sixfold-coordinated site on GaF₃(011̄2), reaction Ga(HCOO)2* + F* + HCOOH(g) → Ga(HCOO)3* + HF(g) at a top Ga atom (originally bonded to 6 F), 2.01 nm² surface cell
functional: rev-vdW-DF2//r2SCAN+rVV10
remark: not checked against measurements; a state may be metastable
reaction energy of the ligand's uptake: 0.09 eV